Relaxed structures from a DFT study of a Si dangling bond (backed by two Si and one Ge) near the interface of HfO2/SiO2 on Si0.75Ge0.25(001) strained to Si

They can include metastable forms and reference structures, such as a clean host or a free molecule. Learned potentials proposed many of the starting structures, and made any amorphous part.

A reaction's end (Ge22H6Hf33O131Si100), relaxed in r2SCAN:
292
Lattice="10.8885 0 0 0 10.8885 0 1.0626 -0.3853 38.1647" pbc="T T T"
O 2.837 2.748 0.07
O 8.304 8.12 0.118
Si 4.044 3.844 0.216
Si 9.471 9.253 0.193
Si 1.588 1.731 0.317
Si 1.992 7.038 0.284
Si 4.062 9.371 0.271
Si 7.199 6.963 0.392
Si 7.497 1.784 0.477
Si 9.135 3.553 0.476
Ge 2.818 0.037 1.531
Si 0.236 8.117 1.49
Si 8.506 0.032 1.626
Si 5.669 2.753 1.599
Si 3.062 5.486 1.629
Ge 5.579 8.16 1.619
Ge 8.294 5.37 1.723
Ge 0.059 2.733 1.754
Si 4.284 1.355 2.927
Ge 1.548 4.191 2.986
Si 9.799 6.769 2.951
Si 1.51 9.501 2.959
Ge 7.01 9.594 2.959
Si 6.906 4.071 3.124
Si 4.326 6.786 3.1
Si 9.757 1.274 3.165
Ge 2.92 2.714 4.346
Ge 8.391 8.138 4.336
Si 5.601 0.02 4.362
Si 8.334 2.692 4.417
Si 0.19 5.486 4.423
Si 2.9 8.178 4.359
Si 5.639 5.45 4.503
Si 0.246 10.82 4.459
Si 6.962 1.347 5.743
Si 1.553 6.831 5.745
Si 1.576 1.345 5.791
Si 4.245 4.082 5.773
Si 9.722 4.075 5.768
Si 7.029 6.808 5.812
Si 4.272 9.526 5.756
Si 9.728 9.497 5.764
Ge 8.34 -0.02 7.124
Ge 5.596 2.695 7.136
Si 11.083 2.708 7.146
Ge 2.892 5.456 7.149
Si 2.951 0.018 7.154
Si 8.396 5.45 7.16
Ge 11.053 8.124 7.16
Si 5.642 8.171 7.152
Si 9.718 1.347 8.512
Si 1.528 4.079 8.536
Ge 6.984 4.098 8.53
Si 4.301 6.794 8.531
Ge 1.553 9.544 8.531
Si 6.991 9.512 8.549
Si 4.277 1.344 8.576
Si 9.707 6.775 8.591
Si 5.672 0 9.925
Si 11.015 -0.022 9.897
Ge 8.338 2.673 9.938
Si 2.929 2.763 9.891
Si 5.616 5.447 9.935
Si 11.079 5.419 9.937
Ge 2.944 8.146 9.94
Si 8.339 8.161 9.933
Si 1.528 1.368 11.123
Si 4.296 4.082 11.341
Si 9.683 4.086 11.273
Si 1.544 6.779 11.314
Si 6.965 6.809 11.285
Si 4.351 9.529 11.276
Si 9.671 9.524 11.341
Si 6.981 1.316 11.39
Ge 2.929 0.067 12.491
Ge 11.027 2.626 12.54
Ge 8.318 5.447 12.682
Si 2.961 5.497 12.683
Si 11.068 8.153 12.66
Si 8.312 -0.05 12.799
Si 5.637 2.7 12.756
Ge 5.656 8.165 12.751
Ge 1.538 4.046 13.865
Si 1.611 9.557 13.862
Si 4.254 1.284 14.053
Si 9.743 1.292 14.075
Si 6.979 4.071 14.148
Si 9.726 6.826 14.066
Si 4.213 6.86 14.178
Ge 7.013 9.499 14.36
Si 2.609 2.474 15.207
Si 10.914 5.2 15.22
Si 0.525 0.142 15.297
Si 8.709 2.958 15.335
Si 3.218 8.71 15.325
Si 5.838 5.723 15.435
Si 5.012 10.357 15.4
Si 8.245 7.804 15.626
O 1.55 1.343 15.739
O 9.816 4.093 15.797
O 7.051 6.724 15.878
H 5.319 2.653 16.154
H 0.802 5.805 16.324
H 5.794 2.126 16.368
O 3.043 3.289 16.547
O 8.198 2.22 16.702
O 11.176 10.216 16.709
O 2.457 8.615 16.814
O 5.138 5.347 16.862
O 5.336 -0.164 16.982
O 8.904 8.018 17.123
H 4.641 0.24 17.511
Si 1.267 9.332 17.676
Si 2.648 3.34 18.112
Si 7.945 2.735 18.216
O 6.643 3.686 18.183
O 10.066 5.871 18.179
O 1.147 3.969 18.283
Si 5.371 4.673 18.302
Si 9.792 7.46 18.369
O 11.216 8.228 18.393
O 2.733 1.837 18.694
O 9.352 3.4 18.707
O 3.908 4.131 18.783
Si 10.58 4.476 18.849
O 1.972 10.235 18.825
O 7.465 1.515 19.137
O 5.884 5.667 19.476
Si 2.086 0.729 19.67
O 9.006 7.706 19.797
O 0.598 1.279 20.035
O 6.685 10.072 20.137
Si 7.558 0.541 20.407
O 10.788 4.76 20.416
O 9.157 0.251 20.572
O 2.954 0.551 21.015
Si 6.395 5.214 20.954
Si 10.412 1.031 21.195
O 7.848 4.554 21.182
Si 9.207 7.982 21.387
Hf 6.016 8.801 21.464
O 5.312 4.16 21.588
O 6.405 6.668 21.691
O 10.383 8.943 21.729
O 7.113 1.195 21.809
O 3.269 5.747 21.812
O 10.043 2.413 22.039
Hf 9.72 4.462 21.982
O 4.167 8.222 22.04
O 7.873 8.577 22.215
O 2.879 3.126 22.303
Si 3.91 4.354 22.338
O 9.334 6.578 22.253
O 1.567 7.688 22.297
O 11.062 0.274 22.476
Si 3.03 7.174 22.52
O 5.4 10.275 22.728
Hf 3.167 1.021 22.931
O 11.299 4.799 23.3
Hf 0.707 9.224 23.269
O 2.597 9.947 23.435
Hf 7.592 6.636 23.503
Hf 6.596 0.838 23.691
O 4.919 1.946 23.733
O 1.608 1.805 23.873
O 3.854 4.586 23.996
O 6.483 5 23.972
Hf 10.45 1.53 24.099
O 8.869 4.856 24.103
O 8.425 1.977 24.158
O 3.358 7.193 24.196
O 5.89 7.608 24.21
Hf 1.86 3.817 24.32
Hf 4.449 9.183 24.277
O 11.477 7.817 24.805
Hf 10.442 6.023 24.883
O 8.747 7.449 24.949
O 10.645 10.593 24.876
O 6.235 10.135 25.042
Hf 5.048 5.909 25.136
O 3.729 0.322 25.205
Hf 7.514 3.596 25.165
O 11.014 3.055 25.404
O 1.391 5.467 25.615
O 6.595 1.659 25.697
Hf 4.553 2.184 25.869
O 2.729 2.997 26.045
O 5.597 3.996 26.08
Hf 2.166 7.304 26.159
O 3.724 8.759 26.179
O 6.713 6.253 26.473
O 3.769 6.009 26.658
O 8.614 9.756 26.677
O 9.803 5.978 26.759
Hf 6.829 -0.262 26.909
Hf 8.308 7.571 26.941
Hf 10.533 10.408 26.933
O 1.466 0.76 26.993
O 1.288 9.104 27.017
O 8.006 3.741 27.058
Hf 3.03 10.459 27.054
O 9.934 1.438 27.181
Hf 0.947 2.699 27.302
O 4.701 0.873 27.5
O 6.504 8.798 27.706
Hf 6.518 4.898 28.043
O 1.952 6.887 28.219
O 9.979 7.925 28.175
O 7.275 1.115 28.341
O 10.4 3.895 28.35
Hf 8.886 2.478 28.527
O 2.25 3.771 28.465
O 4.912 3.65 28.601
Hf 3.386 5.453 28.641
O 8.032 6.152 28.699
Hf 9.964 5.834 28.901
O 5.231 6.37 28.995
O 2.777 9.704 29.015
O 10.628 10.316 29.017
Hf 0.84 8.493 29.126
Hf 5.605 1.863 29.351
O 0.929 1.847 29.492
Hf 5.769 8.309 29.536
O 7.305 3.449 29.551
O 5.416 10.465 29.806
O 3.734 1.488 30.04
Hf 2.361 2.948 30.345
O 11.078 6.915 30.263
O 9.284 1.861 30.422
O 2.908 5.092 30.526
O 7.385 8.18 30.512
Hf 10.904 0.469 30.73
Hf 3.614 10.344 30.667
O 9.54 4.646 30.881
O 4.406 8.45 31.036
O 0.919 9.341 31.034
O 5.854 2.484 31.385
Hf 7.932 3.222 31.542
O 1.95 0.835 31.744
O 1.056 3.667 31.797
Si 10.577 4.482 32.1
Si 7.711 8.38 32.082
O 3.502 3.358 32.215
O 7.072 4.907 32.213
O 9.171 7.818 32.348
Hf 11.164 7.847 32.288
O 9.882 0.07 32.42
O 2.391 7.191 32.405
O 7.463 9.929 32.451
Hf 2.513 5.162 32.602
Si 4.833 2.579 32.658
O 7.806 1.682 32.773
O 11.233 5.791 32.769
O 3.21 9.815 32.846
O 6.499 7.568 32.898
O 4.262 1.093 33.026
Si 8.409 0.222 33.063
Si 2.748 0.453 33.133
O 4.721 5.921 33.079
Hf 4.051 7.929 33.107
O 9.751 3.563 33.196
Si 6.37 5.915 33.228
O 5.437 3.297 33.993
O 11.192 8.699 34.08
O 1.919 0.758 34.448
O 2.436 5.162 34.564
O 7.178 5.812 34.642
O 8.26 0.036 34.687
Si 9.971 3.408 34.859
O 3.412 7.575 34.963
O 11.499 2.861 35.195
O 8.779 2.479 35.398
O 9.63 4.887 35.401
O 9.252 7.442 35.383
O 3.48 2.517 35.468
Si 5.107 2.771 35.519
Si 10.751 8.11 35.509
O 6.185 1.536 35.648
Si 1.947 1.938 35.57
Si 8.481 6.033 35.6
Si 2.433 6.413 35.586
Si 7.798 1.21 35.696
O 11.814 6.945 35.864
O 5.44 3.761 36.773
O 10.809 9.181 36.761
O 1.848 1.247 37.032
O 2.837 5.835 37.055
O 7.865 5.955 37.1
O 8.117 0.744 37.199
H 5.778 9.559 37.23
H 10.697 3.603 37.323
O 4.009 7.889 37.96

A reaction's end (Ge22H6Hf33O131Si100), relaxed in HSE06:
292
Lattice="10.8885 0 0 0 10.8885 0 1.0626 -0.3853 38.1647" pbc="T T T"
O 2.844 2.759 0.111
Si 4.048 3.854 0.235
O 8.315 8.134 0.157
Si 9.48 9.266 0.21
Si 1.599 1.74 0.341
Si 2.002 7.063 0.297
Si 4.07 9.392 0.289
Si 7.206 6.982 0.411
Si 7.499 1.798 0.503
Si 9.134 3.562 0.504
Si 0.247 8.136 1.507
Si 8.517 0.047 1.641
Ge 2.83 0.055 1.558
Si 5.676 2.772 1.623
Si 3.071 5.507 1.638
Ge 5.586 8.179 1.637
Ge 8.301 5.387 1.745
Ge 0.064 2.749 1.772
Si 4.297 1.374 2.948
Ge 1.556 4.214 2.994
Si 9.812 6.788 2.964
Si 1.518 9.519 2.978
Ge 7.019 9.614 2.972
Si 6.913 4.089 3.143
Si 4.334 6.802 3.115
Si 9.765 1.288 3.181
Ge 8.403 8.158 4.345
Si 5.614 0.04 4.376
Ge 2.93 2.738 4.355
Si 8.346 2.712 4.427
Si 0.201 5.506 4.435
Si 2.912 8.198 4.37
Si 5.649 5.472 4.518
Si 0.258 10.841 4.473
Si 1.587 1.369 5.801
Si 6.976 1.367 5.75
Si 4.255 4.105 5.783
Si 9.734 4.095 5.776
Si 7.042 6.831 5.822
Si 1.566 6.853 5.751
Si 4.285 9.547 5.766
Si 9.74 9.518 5.772
Ge 8.356 0.003 7.131
Ge 5.61 2.717 7.138
Si 2.967 0.044 7.158
Si 0.209 2.733 7.154
Ge 2.904 5.483 7.157
Si 8.411 5.473 7.164
Ge 11.068 8.146 7.165
Si 5.657 8.196 7.16
Si 9.737 1.372 8.518
Si 1.54 4.105 8.542
Ge 6.998 4.122 8.531
Si 4.317 6.821 8.537
Ge 1.569 9.57 8.532
Si 4.291 1.371 8.58
Si 9.722 6.798 8.593
Si 7.007 9.537 8.555
Si 5.69 0.03 9.924
Si 11.035 0.003 9.898
Ge 8.357 2.701 9.939
Si 2.947 2.795 9.89
Si 11.094 5.447 9.941
Si 5.63 5.469 9.932
Ge 2.962 8.178 9.945
Si 8.359 8.184 9.931
Si 1.551 1.397 11.116
Si 4.308 4.116 11.344
Si 9.7 4.115 11.274
Si 1.559 6.808 11.315
Si 6.982 6.829 11.272
Si 9.694 9.545 11.336
Si 4.374 9.564 11.276
Si 6.998 1.346 11.387
Ge 2.957 0.11 12.492
Ge 11.055 2.657 12.53
Si 2.978 5.539 12.685
Ge 8.327 5.476 12.68
Ge 5.682 8.189 12.734
Si 11.09 8.181 12.665
Si 8.336 -0.023 12.778
Si 5.657 2.736 12.751
Ge 1.565 4.075 13.862
Si 1.641 9.597 13.854
Si 9.765 1.316 14.047
Si 4.284 1.334 14.061
Si 9.739 6.848 14.061
Si 6.98 4.104 14.152
Si 4.234 6.912 14.172
Ge 7.039 9.52 14.327
Si 2.636 2.504 15.213
Si 10.913 5.209 15.207
Si 0.545 0.178 15.277
Si 8.708 2.962 15.303
Si 3.252 8.772 15.328
Si 5.839 5.765 15.437
Si 5.053 10.411 15.368
Si 8.255 7.833 15.612
O 1.562 1.38 15.707
O 9.808 4.101 15.758
O 7.049 6.77 15.883
H 0.783 5.811 16.321
O 8.189 2.19 16.648
O 3.054 3.298 16.564
O 11.197 10.253 16.684
H 5.292 -0.062 16.783
O 2.484 8.667 16.806
O 5.12 5.43 16.87
O 8.895 8.075 17.11
Si 1.284 9.379 17.662
O 6.496 3.561 18
Si 7.888 2.737 18.14
Si 2.585 3.371 18.108
O 1.082 3.998 18.234
Si 5.312 4.615 18.242
O 10.062 5.934 18.157
Si 9.798 7.517 18.351
O 11.225 8.27 18.355
O 9.244 3.506 18.604
O 2.669 1.899 18.731
H 5.615 8.57 18.685
O 3.837 4.192 18.767
Si 10.518 4.514 18.808
O 1.963 10.276 18.82
O 7.482 1.57 19.143
H 5.48 7.092 19.292
O 5.926 5.547 19.44
O 5.28 8.056 19.426
Si 2.062 0.757 19.683
O 9.01 7.765 19.769
O 0.565 1.274 20.051
O 6.666 10.185 20.152
Si 7.54 0.622 20.439
O 10.711 4.732 20.38
O 9.127 0.296 20.615
O 2.925 0.572 21.023
Si 6.366 5.154 20.985
Si 10.398 1.047 21.227
O 7.808 4.502 21.215
Si 9.152 7.992 21.375
Hf 5.929 8.806 21.362
O 5.247 4.131 21.577
O 6.329 6.625 21.668
O 7.085 1.29 21.823
O 3.258 5.771 21.836
O 10.311 8.938 21.798
Hf 9.699 4.471 21.996
O 10.046 2.426 22.073
O 7.781 8.547 22.142
O 9.265 6.57 22.205
O 4.156 8.24 22.186
O 2.824 3.149 22.326
O 1.55 7.709 22.314
Si 3.865 4.362 22.358
O 11.038 0.277 22.497
Si 2.999 7.179 22.575
O 5.327 10.327 22.707
Hf 3.142 1.014 22.945
O 11.268 4.817 23.309
Hf 0.674 9.232 23.3
Hf 7.54 6.644 23.486
O 2.556 9.964 23.466
Hf 6.541 0.852 23.677
O 4.87 1.969 23.746
O 1.583 1.811 23.891
O 3.824 4.591 24.01
O 6.456 5.002 23.982
Hf 10.428 1.537 24.12
O 8.839 4.863 24.094
O 8.403 1.982 24.181
O 3.313 7.174 24.242
O 5.864 7.587 24.25
Hf 1.827 3.82 24.337
Hf 4.444 9.182 24.26
O 11.443 7.817 24.825
Hf 10.408 6.024 24.897
O 8.71 7.432 24.941
O 10.624 10.599 24.895
O 6.229 10.135 25.02
O 3.718 0.332 25.223
Hf 7.49 3.6 25.174
Hf 5.025 5.9 25.164
O 10.991 3.063 25.419
O 1.354 5.473 25.628
O 6.555 1.662 25.684
Hf 4.521 2.188 25.874
O 2.697 3.006 26.059
O 5.576 3.998 26.095
Hf 2.144 7.306 26.171
O 3.691 8.77 26.172
O 6.689 6.249 26.5
O 3.742 6.012 26.682
O 8.598 9.752 26.682
O 9.76 5.981 26.769
Hf 6.814 -0.256 26.891
Hf 8.285 7.567 26.943
Hf 10.517 10.414 26.949
O 1.447 0.762 27.011
O 1.267 9.107 27.034
O 7.973 3.735 27.072
Hf 3.012 10.458 27.06
O 9.923 1.444 27.199
Hf 0.928 2.701 27.32
O 4.68 0.883 27.51
O 6.485 8.816 27.715
Hf 6.5 4.901 28.064
O 1.934 6.89 28.236
O 9.964 7.916 28.181
O 7.25 1.118 28.333
O 10.373 3.898 28.363
Hf 8.86 2.478 28.535
O 2.228 3.773 28.487
O 4.898 3.66 28.63
Hf 3.367 5.457 28.659
O 8.012 6.157 28.716
Hf 9.943 5.842 28.908
O 5.208 6.383 29.013
O 2.765 9.704 29.026
O 10.611 10.313 29.03
Hf 0.822 8.495 29.133
Hf 5.586 1.856 29.359
O 0.914 1.852 29.521
Hf 5.759 8.325 29.547
O 7.288 3.442 29.57
O 5.393 10.473 29.816
O 3.72 1.492 30.061
O 11.053 6.922 30.274
O 9.256 1.85 30.427
Hf 2.349 2.954 30.365
O 2.887 5.088 30.544
O 7.371 8.212 30.531
Hf 10.883 0.469 30.74
Hf 3.593 10.35 30.679
O 9.535 4.626 30.919
O 0.902 9.341 31.041
O 4.403 8.466 31.054
O 5.848 2.473 31.406
Hf 7.92 3.219 31.556
O 1.939 0.828 31.765
O 1.058 3.667 31.828
Si 10.577 4.475 32.131
Si 7.709 8.395 32.096
O 3.504 3.368 32.226
O 7.069 4.902 32.246
Hf 11.156 7.846 32.296
O 9.876 0.078 32.438
O 2.393 7.194 32.421
O 9.167 7.832 32.355
O 7.462 9.936 32.489
Hf 2.51 5.168 32.619
Si 4.824 2.579 32.674
O 7.813 1.69 32.799
O 11.236 5.793 32.776
O 6.505 7.572 32.909
O 3.209 9.822 32.861
O 4.246 1.102 33.047
Si 8.409 0.23 33.089
O 4.731 5.936 33.105
Hf 4.053 7.936 33.116
Si 2.739 0.456 33.151
O 9.773 3.565 33.242
Si 6.378 5.924 33.249
O 5.425 3.291 34.012
O 11.185 8.694 34.093
O 1.918 0.766 34.469
O 2.439 5.185 34.582
O 8.265 0.048 34.713
O 7.188 5.83 34.663
Si 9.983 3.412 34.898
O 3.42 7.595 34.977
O 11.508 2.864 35.245
O 8.797 2.479 35.434
O 9.627 4.886 35.442
O 9.265 7.442 35.412
O 3.485 2.51 35.501
Si 5.109 2.768 35.537
Si 10.759 8.116 35.526
Si 1.954 1.935 35.599
Si 8.486 6.041 35.624
Si 2.445 6.435 35.598
Si 7.806 1.219 35.721
O 6.196 1.546 35.668
O 11.83 6.966 35.89
O 5.441 3.756 36.795
O 10.811 9.187 36.78
O 1.867 1.239 37.058
O 2.851 5.864 37.07
O 7.867 5.977 37.123
O 8.112 0.761 37.23
H 5.785 9.582 37.25
H 10.691 3.613 37.351
O 4.012 7.918 37.985

A reaction's end (Ge22H6Hf33O131Si100), relaxed in HSE06:
292
Lattice="10.8885 0 0 0 10.8885 0 1.0626 -0.3853 38.1647" pbc="T T T"
O 2.854 2.75 0.102
Si 4.055 3.849 0.236
O 8.326 8.125 0.153
Si 9.486 9.26 0.214
Si 1.607 1.735 0.34
Si 2.009 7.058 0.297
Si 4.079 9.384 0.288
Si 7.214 6.976 0.414
Si 7.505 1.793 0.503
Si 9.142 3.555 0.504
Si 0.256 8.13 1.508
Ge 2.838 0.047 1.555
Si 8.523 0.041 1.64
Si 5.684 2.766 1.623
Si 3.077 5.5 1.638
Ge 5.594 8.173 1.639
Ge 8.31 5.379 1.744
Ge 0.073 2.742 1.772
Si 4.306 1.365 2.947
Ge 1.566 4.204 2.995
Si 9.822 6.779 2.964
Si 1.529 9.51 2.978
Ge 7.029 9.605 2.973
Si 6.923 4.081 3.143
Si 4.343 6.792 3.114
Si 9.774 1.278 3.179
Ge 8.414 8.149 4.344
Si 5.626 0.031 4.376
Ge 2.94 2.728 4.354
Si 8.356 2.702 4.426
Si 0.212 5.496 4.435
Si 2.923 8.188 4.37
Si 5.659 5.462 4.517
Si 0.268 10.831 4.472
Si 1.597 1.359 5.799
Si 6.989 1.355 5.751
Si 4.267 4.094 5.782
Si 9.746 4.083 5.774
Si 1.578 6.841 5.752
Si 7.053 6.82 5.82
Si 4.299 9.536 5.764
Si 9.752 9.507 5.771
Ge 8.372 -0.008 7.133
Ge 5.621 2.703 7.136
Si 2.979 0.034 7.152
Si 0.221 2.722 7.155
Ge 2.916 5.469 7.158
Si 8.423 5.461 7.16
Ge 11.079 8.134 7.164
Si 5.671 8.183 7.159
Si 9.755 1.358 8.523
Si 1.554 4.091 8.544
Ge 7.013 4.105 8.524
Si 4.331 6.808 8.536
Ge 1.586 9.558 8.524
Si 4.299 1.358 8.578
Si 9.736 6.782 8.59
Si 7.023 9.523 8.553
Si 5.699 0.015 9.915
Si 11.065 -0.009 9.9
Ge 8.369 2.687 9.938
Si 2.958 2.78 9.896
Si 5.644 5.448 9.924
Si 11.108 5.434 9.941
Ge 2.973 8.168 9.939
Si 8.377 8.169 9.929
Si 1.576 1.379 11.137
Si 4.322 4.101 11.344
Si 9.718 4.097 11.273
Si 1.573 6.801 11.312
Si 6.998 6.805 11.259
Si 4.386 9.55 11.271
Si 9.727 9.527 11.326
Si 6.999 1.332 11.376
Ge 2.995 0.095 12.518
Ge 11.064 2.638 12.541
Si 8.35 -0.046 12.739
Si 2.994 5.534 12.679
Ge 8.348 5.462 12.672
Ge 5.681 8.152 12.71
Si 11.118 8.17 12.678
Si 5.658 2.712 12.754
Ge 1.585 4.071 13.853
Si 1.677 9.58 13.878
Si 9.748 1.287 14.037
Si 4.32 1.31 14.111
Si 6.991 4.091 14.13
Si 9.762 6.824 14.063
Si 4.244 6.896 14.18
Ge 7.076 9.472 14.257
Si 2.636 2.503 15.214
Si 10.922 5.177 15.21
Si 0.533 0.165 15.262
Si 8.701 2.945 15.294
Si 5.855 5.74 15.429
Si 3.292 8.762 15.364
Si 5.164 10.361 15.386
O 1.473 1.442 15.647
Si 8.267 7.809 15.596
O 9.816 4.065 15.758
O 7.074 6.735 15.862
H 0.779 5.78 16.333
O 8.141 2.192 16.641
O 3.026 3.264 16.592
O 11.223 10.262 16.69
H 3.086 0.447 16.768
O 5.141 5.375 16.848
O 2.497 8.655 16.833
O 5.618 10.63 16.954
H 6.493 0.096 17.125
O 8.897 8.079 17.096
H 3.677 0.387 17.212
Si 1.287 9.368 17.674
Si 7.852 2.715 18.147
Si 2.562 3.389 18.132
O 6.452 3.519 18.079
O 1.049 4.004 18.23
O 10.017 5.92 18.157
Si 5.304 4.641 18.268
Si 9.782 7.511 18.341
O 11.218 8.25 18.343
O 9.208 3.479 18.622
O 2.62 1.945 18.823
O 3.809 4.231 18.769
Si 10.482 4.501 18.801
O 1.917 10.266 18.866
O 7.481 1.46 19.078
O 5.933 5.565 19.441
Si 2.012 0.758 19.711
O 9.013 7.766 19.775
O 11.39 1.252 20.062
O 6.634 10.084 20.136
Si 7.492 0.556 20.411
O 10.686 4.721 20.374
O 9.073 0.254 20.657
Si 6.357 5.186 20.96
O 2.871 0.57 21.057
Si 10.346 1.028 21.242
O 7.796 4.532 21.248
Si 9.178 7.992 21.375
Hf 5.97 8.795 21.448
O 5.246 4.167 21.591
O 6.346 6.659 21.659
O 7.002 1.25 21.774
O 3.221 5.766 21.835
O 10.338 8.946 21.778
Hf 9.687 4.466 21.99
O 10.004 2.417 22.077
O 4.129 8.235 22.053
O 9.29 6.576 22.218
O 7.826 8.557 22.186
O 2.825 3.155 22.343
O 1.533 7.71 22.32
Si 3.86 4.376 22.359
O 11.006 0.28 22.518
Si 2.992 7.194 22.539
O 5.401 10.257 22.734
Hf 3.103 1.04 22.957
O 11.255 4.814 23.311
Hf 0.674 9.238 23.299
Hf 7.555 6.638 23.48
O 2.569 9.959 23.459
Hf 6.55 0.859 23.675
O 4.864 1.944 23.739
O 1.553 1.828 23.892
O 3.818 4.609 24.013
O 6.448 5.013 23.985
Hf 10.408 1.547 24.131
O 8.832 4.868 24.103
O 8.376 1.982 24.16
O 3.328 7.214 24.211
O 5.861 7.61 24.208
Hf 1.82 3.838 24.339
Hf 4.426 9.195 24.283
O 11.438 7.831 24.828
Hf 10.403 6.034 24.893
O 8.705 7.439 24.94
O 10.619 10.612 24.907
O 6.195 10.163 25.05
O 3.686 0.342 25.228
Hf 7.474 3.611 25.175
Hf 5.022 5.922 25.152
O 10.979 3.077 25.427
O 1.355 5.489 25.619
O 6.55 1.682 25.685
Hf 4.516 2.193 25.873
O 2.692 3.011 26.054
O 5.564 4.013 26.093
Hf 2.137 7.319 26.172
O 3.691 8.779 26.185
O 6.679 6.268 26.491
O 3.735 6.029 26.671
O 8.588 9.765 26.681
O 9.765 5.996 26.768
Hf 6.805 -0.245 26.911
Hf 8.282 7.58 26.942
O 1.438 0.773 27.022
O 1.264 9.121 27.036
Hf 10.507 10.423 26.956
O 7.967 3.752 27.069
Hf 3.001 10.471 27.072
O 9.911 1.454 27.2
Hf 0.92 2.711 27.323
O 4.676 0.894 27.508
O 6.486 8.822 27.72
Hf 6.494 4.916 28.059
O 1.926 6.9 28.229
O 9.959 7.934 28.18
O 7.244 1.137 28.338
O 10.368 3.912 28.362
Hf 8.855 2.495 28.538
O 2.225 3.784 28.481
O 4.893 3.674 28.627
Hf 3.361 5.468 28.653
O 8.007 6.173 28.708
Hf 9.939 5.856 28.907
O 5.202 6.394 29.007
O 2.757 9.715 29.034
O 10.606 10.326 29.035
Hf 0.817 8.507 29.138
Hf 5.582 1.877 29.362
O 0.908 1.866 29.521
O 7.284 3.462 29.569
Hf 5.757 8.331 29.551
O 5.392 10.48 29.809
O 3.718 1.503 30.057
O 11.049 6.932 30.271
O 9.252 1.865 30.426
Hf 2.346 2.967 30.362
O 2.884 5.1 30.537
O 7.368 8.213 30.535
Hf 10.881 0.482 30.744
Hf 3.597 10.361 30.683
O 9.532 4.64 30.917
O 0.892 9.351 31.045
O 4.402 8.477 31.055
O 5.845 2.487 31.404
Hf 7.918 3.232 31.559
O 1.937 0.838 31.762
O 1.056 3.679 31.824
Si 10.575 4.485 32.13
Si 7.706 8.403 32.1
O 3.503 3.38 32.221
O 7.067 4.915 32.246
Hf 11.153 7.856 32.303
O 9.871 0.092 32.437
O 2.391 7.205 32.42
O 9.165 7.842 32.358
O 7.458 9.947 32.481
Hf 2.509 5.179 32.617
Si 4.821 2.59 32.673
O 7.807 1.7 32.795
O 11.234 5.802 32.774
O 6.502 7.584 32.915
O 3.207 9.832 32.859
O 4.243 1.111 33.037
Si 8.404 0.241 33.087
Si 2.736 0.465 33.15
O 4.728 5.946 33.104
Hf 4.05 7.945 33.122
O 9.771 3.573 33.238
Si 6.376 5.934 33.253
O 5.423 3.298 34.011
O 11.183 8.702 34.097
O 1.916 0.773 34.467
O 2.438 5.19 34.577
O 8.261 0.053 34.708
O 7.186 5.837 34.664
Si 9.982 3.417 34.897
O 3.417 7.599 34.977
O 11.508 2.869 35.24
O 8.796 2.482 35.428
O 9.626 4.891 35.437
O 9.264 7.446 35.41
O 3.485 2.517 35.495
Si 5.109 2.773 35.538
Si 10.758 8.12 35.53
Si 1.954 1.94 35.6
Si 8.486 6.045 35.626
Si 2.443 6.437 35.6
Si 7.805 1.224 35.721
O 6.195 1.55 35.664
O 11.827 6.965 35.885
O 5.444 3.759 36.794
O 10.815 9.187 36.783
O 1.87 1.24 37.055
O 2.85 5.863 37.068
O 7.87 5.975 37.124
O 8.115 0.763 37.226
H 5.795 9.572 37.248
H 10.694 3.603 37.348
O 4.023 7.908 37.981
